formula  symmetry  case  functional  remark  result
C1b MnPtSb  -  Ge atom occupying a Sb lattice site, 1 in 8  GGA-PBE  -  mean density of states in a window of roughly ±0.4 eV centred on E$_F$ 0.327 states/eV per atom; spin polarisation in the vicinity of the Fermi level 57.70 %; net spin magnetization integrated over the cell 31.36 μ_B; largest on-site spin moment 3.897 μ_B
alpha-Ti  P63/mmc  -  GGA-PBEsol  -  mean density of states in a window of roughly ±0.4 eV centred on E$_F$ 1.205 states/eV per atom
Ca$_2$N  R-3m, #166  C atom occupying a N lattice site, 14.3% C  GGA-PBEsol  -  mean density of states in a window of roughly ±0.4 eV centred on E$_F$ 0.363 states/eV per atom
InGaNAs  P3m1, #156  Si atom occupying an In lattice site, 1 in 9  GGA-PBE  -  mean density of states in a window of roughly ±0.4 eV centred on E$_F$ 0.264 states/eV per atom
Mo$_2$CSi  P-6m2, #187  -  GGA-PBEsol  -  mean density of states in a window of roughly ±0.4 eV centred on E$_F$ 0.480 states/eV per atom
MgZn  P6$_3$/mmc, #194  neutral Zn vacancy, 36-atom cell  GGA-PBEsol  -  mean density of states in a window of roughly ±0.4 eV centred on E$_F$ 0.306 states/eV per atom
In$_2$GaAlSe$_6$  R3, #146  -  GGA-PBEsol  doubtful  mean density of states in a window of roughly ±0.4 eV centred on E$_F$ 0.025 states/eV per atom
C15 HfV$_2$  Fd-3m, #227  W atom occupying a vanadium lattice site, 1 in 16  GGA-PBE  doubtful  mean density of states in a window of roughly ±0.4 eV centred on E$_F$ 1.755 states/eV per atom
Ge$_3$C  P-4m2, #115  -  GFN1-xTB (tight binding)  -  mean density of states in a window of roughly ±0.4 eV centred on E$_F$ 0.086 states/eV per atom; Hill-averaged shear modulus G$_H$ 46.55 GPa; VRH-averaged elastic modulus E 120.1 GPa; mixing enthalpy (reference states: Ge and C, both in space group Fd-3m) 783.1 meV atom⁻¹; VRH Poisson's ratio 0.290; longitudinal wave velocity of the polycrystalline aggregate 5.495 km/s
Ti$_6$CN$_5$  P2/m, #10  vanadium atom occupying a Ti lattice site (site 1 of 4), 8.33% V  r2SCAN meta-GGA  -  mean density of states in a window of roughly ±0.4 eV centred on E$_F$ 0.402 states/eV per atom
AgCu  P4/nmm  -  AM05  -  mean density of states in a window of roughly ±0.4 eV centred on E$_F$ 0.287 states/eV per atom
Ir$_2$Pd  I4/mmm, #139  -  GGA-PBE  -  mean density of states in a window of roughly ±0.4 eV centred on E$_F$ 1.232 states/eV per atom
ZrMoN$_2$  P-6m2, #187  -  LAK  -  mean density of states in a window of roughly ±0.4 eV centred on E$_F$ 0.380 states/eV per atom
TaWN$_2$  Pmm2, #25  -  rSCAN  -  mean density of states in a window of roughly ±0.4 eV centred on E$_F$ 0.373 states/eV per atom
Ti3CrN4  P4/mmm  -  GGA-PBEsol  -  mean density of states in a window of roughly ±0.4 eV centred on E$_F$ 0.447 states/eV per atom; spin polarisation in the vicinity of the Fermi level 9.12 %; largest on-site spin moment 2.137 μ_B
TaSi4C5  P3m1  -  GGA-PBEsol  -  mean density of states in a window of roughly ±0.4 eV centred on E$_F$ 0.218 states/eV per atom
WTiO$_4$  P-42$_1$m, #113  -  DFT-LDA  -  mean density of states in a window of roughly ±0.4 eV centred on E$_F$ 0.508 states/eV per atom
HfZr$_3$N$_4$  P-1, #2  -  GGA-PBEsol  -  mean density of states in a window of roughly ±0.4 eV centred on E$_F$ 0.320 states/eV per atom
WCr$_2$P$_3$  P-6m2, #187  -  r2SCAN meta-GGA  -  mean density of states in a window of roughly ±0.4 eV centred on E$_F$ 0.491 states/eV per atom
TiWAl$_2$Sn$_2$  Cc, #9  -  WC  -  mean density of states in a window of roughly ±0.4 eV centred on E$_F$ 0.544 states/eV per atom
YMn6Sn5Ge  #187  -  GGA-PBEsol  -  mean density of states in a window of roughly ±0.4 eV centred on E$_F$ 0.571 states/eV per atom; spin polarisation in the vicinity of the Fermi level -10.26 %; largest on-site spin moment 2.222 μ_B
Ti$_2$ZrCN$_2$  I4mm, #107  -  r2SCAN meta-GGA  -  mean density of states in a window of roughly ±0.4 eV centred on E$_F$ 0.311 states/eV per atom
InAlAs$_2$  P-3m1, #164  Sn atom occupying an As lattice site, 5.56% Sn  r2SCAN meta-GGA  -  mean density of states in a window of roughly ±0.4 eV centred on E$_F$ 0.316 states/eV per atom
Ti3Mo3Ga4  Amm2  Si substituting for Ga (site 3 of 3), 12.5% Si  PW91  -  mean density of states in a window of roughly ±0.4 eV centred on E$_F$ 0.474 states/eV per atom